DFT results

Zr2Hf2CN3 (I4/mmm) | WC (remark: doubtful: it includes the strain energy of another functional's geometry) | ΔH_mix relative to ZrHfN2 (P4/mmm) and ZrHfC2 (P4/mmm): -32.41 meV per atom